DFT results

## rutile stannic oxide (P4₂/mnm), aluminum–gallium complex (Al_{Sn}–Ga_{Sn}), charge -1, spin 1/2, about Cs symmetry, nucleus: O with 1 Al at 2.09 Å, 1 Sn at 2.19 Å and 1 Ga at 2.23 Å, with the most spin
r²SCAN on HSE06 geometries results
remark: in a test radical the isotropic part was over 25% off the all-electron value
¹⁷O isotropic hyperfine coupling constant: -99.2 MHz
anisotropic part b of the ¹⁷O hyperfine interaction (A∥ = a_iso + 2b): -121 MHz

## polar orthorhombic (Pca21) ZrO₂ with Na on 6.25% of the cation sites and compensating vacancies on 4.69% of the O sites, fully relaxed Zr₃₀Na₂O₆₁ supercell, one special quasi-random structure
r²SCAN+rVV10 results
cell volume divided by the number of cation sites: 34.12 Å^3
mean polar off-site displacement of the anion sublattice from fluorite: 0.252 Å

## wurtzite AlN(0001) film sandwiched between two Al(111) electrodes under short-circuit boundary conditions, 8 cation planes thick, fcc Al strained to fit the film, abrupt single-domain model, polarized from bottom to top, with one N vacancy in the layer of cation plane 6 from the bottom, one per 58 Å², neutral cell, planes counted from the interface that the polarization points away from
r²SCAN+rVV10 results
remark: not checked against measurements; an electrode reconstructed
mean net Bader charge on the cations of cation layer 1: 2.40 e
mean net Bader charge on the cations of cation layer 2: 2.40 e
mean net Bader charge on the cations of cation layer 3: 2.40 e
mean net Bader charge on the cations of cation layer 4: 2.40 e
mean net Bader charge on the cations of cation layer 5: 2.35 e
mean net Bader charge on the cations of cation layer 6: 2.20 e

## O vacancy with added 2 H near the interface of amorphous Al2O3 on ZnO(11-20), within non-crystalline Al₂O₃, 0.5 Å from interface no. 1
HISS results
remark: one site in one model; a lower structure may be missing; not checked against measurements
−ΔE for the capture of 2 free H atoms, with q = +2 before and after capture: 5.20 eV
binding energy relative to 2 free H atoms (positive if bound), Fermi level at mid-gap of ZnO: 5.20 eV
energy gained on binding 2 isolated hydrogen atoms, Fermi level at the CBM of ZnO: 5.20 eV

## cubic rhodium aluminide (RhAl) (Pm-3m), copper diffusion by exchange with a vacancy, substitutional on the Rh site, paired with V_Rh
optB86b-vdW on r²SCAN geometries results
remark: not checked against measurements; an upper bound; activation energies built on it missed their lab check
barrier to long-range 3D migration: 3.28 eV
peak energy of the highest impurity–vacancy exchange step, measured from the most strongly bound impurity–vacancy pair: 2.19 eV

## clean (0001) surface of ruthenium, band of the C-H stretch of CH2 bonded to three Ru (the lower in wavenumber of 2 such; one mode per cell) at the reacting site after the step Me* → CH2* + H* (earlier: Me is adsorbed alone), in-plane cell area of 1.0 nm²
rev-vdW-DF2 results
remark: not checked against measurements; the product may have lower forms
infrared intensity per cell for polarization perpendicular to the surface: 0.0 km/mol

## bare tetragonal SrTiO3(001), SrO-ended, ordered monolayer of the carboxylic acid C7H6O2 (R-COOH → RCOO* + H*, R = phenyl, H* on a surface anion), 4.95 molecules per nm², 3 per cell
rev-vdW-DF2 results
average number of bonds formed with the substrate: 3.33 per molecule
average adsorbate–substrate bond length d(O–Sr): 2.70 Å

## α-aluminium oxide (R-3c), calcium–chlorine complex (Ca_{Al}–Cl_{O}), q = +1, S = 1/2, approximately C1 symmetry
PBEsol on HSE06 geometries results
total spin-up minus spin-down population of the Al atoms: -0.01 electrons
total spin-up minus spin-down population of the Ca atoms: 0.02 electrons
total spin-up minus spin-down population of the Cl atoms: 0.01 electrons
total spin-up minus spin-down population of the O atoms: 0.98 electrons